Simulation summary

We ran HSE06 on a (001) slab of orthorhombic Pd6Al5 intermetallic (Immm) (d_slab = 12.9 Å) and found that its WF is 4.8 eV.

We ran r²SCAN on a (101) thin film of PtIn2 intermetallic (roughly 11 Å in thickness, outermost In sites occupied by Al) and found that its WF is 4.5 eV.

When the orthorhombic SnGeTe3(010) surface (Ima2) (d_slab = 6.3 Å) is calculated with HSE12, the WF is 5.1 eV.

We ran r²SCAN on a (11-20) slab of trigonal Ca3Mg4Y2 intermetallic (P-3m1) (d_slab = 11.0 Å) and found that its WF is 3.3 eV.

When the cubic Co(111) surface (Fm-3m) (d_slab = 4.0 Å) is calculated with PBEsol, the WF is 5.2 eV. When Co (fcc, Fm-3m) is measured, the work function is 5 eV.

We ran PBEsol on a (100) slab of monoclinic TaNb6Mo2 intermetallic (C2/m) (d_slab = 4.9 Å) and found that its WF is 3.6 eV.

We ran r²SCAN on a (100) slab of tetragonal TaCo3 intermetallic (I4/mmm) (d_slab = 3.6 Å) (remark: doubtful) and found that its WF is 4.2 eV.

We ran PBEsol on a (101) thin film of MgZr2Au3 intermetallic (t_film ≈ 12 Å, surface ∥ parent {301}_tet, Hg replacing the outermost Au) and found that its WF is 3.9 eV.

When a (11-20) slab of hexagonal europium palladium phosphide (EuPdP) (P6_3/mmc) (d_slab = 4.1 Å) is calculated with PBEsol, the WF is 3.7 eV.

When a (11-20) slab of rhombohedral Ca2NiCu intermetallic (R3m) (d_slab = 6.1 Å) is calculated with r²SCAN, the WF is 3.3 eV.

When a sheet of Hf2V2S4TeSe3 is calculated with r²SCAN (remark: doubtful), the WF is 5.7 eV.

When a (0001) slab of trigonal Pt2Au intermetallic (P-3m1) (d_slab = 13.9 Å) is calculated with SG4, the WF is 5.8 eV.

When the L12-ordered Pt3Cr(311) surface (d_slab = 4.7 Å) is calculated with HSE06 (remark: doubtful), the WF is 5.4 eV.

We ran r²SCAN+rVV10 on the (110) surface of IrNi3 (P4/mmm) (7.3 Å film) and found that its WF is 5.1 eV.

When a (110) slab of cubic CaMgAgGa intermetallic (F-43m) (d_slab = 9.8 Å) is calculated with PBEsol, the WF is 3.2 eV.

When the (001) surface of MgScPt (Pnma) (16.5 Å film) is calculated with v2-sregTM, the WF is 3.5 eV.

We ran r²SCAN on a (010) thin film of scandium tantalum niobium carbide (Sc3Ta2NbC6) (~14 Å thick ({11-20} of the parent hexagonal lattice), outermost Sc replaced by Hf) and found that its WF is 3.9 eV.

When a (100) slab of orthorhombic tungsten boride (W2B3) (Imm2) (d_slab = 12.1 Å) is calculated with HSE06, the WF is 5.1 eV.

When a (11-20) slab of trigonal BaSrPt intermetallic (P3m1) (d_slab = 8.8 Å) is calculated with PBEsol, the WF is 2.6 eV.

When the (11-20) surface of CaPtAs (P-6m2) (10.5 Å film) is calculated with r²SCAN+rVV10, the WF is 4.2 eV.

We ran r²SCAN+SOC on a (100) slab of tetragonal calcium rhodium gallium germanide (CaRh2GaGe) (I4mm) (d_slab = 8.3 Å) and found that its WF is 4.2 eV.

When a (100) film of RhPt5 (about 10 Å thick, with Ni for the outermost Pt) is calculated with optB88-vdW, the WF is 4.7 eV.

We ran r²SCAN on a (110) slab of tetragonal Fe2AgAl3 intermetallic (P4/mmm) (d_slab = 8.1 Å) (remark: doubtful) and found that its WF is 4.6 eV.

We ran r²SCAN on a (100) slab of tetragonal yttrium zirconium germanide (YZrGe) (P4/nmm) (d_slab = 16.5 Å) and found that its WF is 3.5 eV.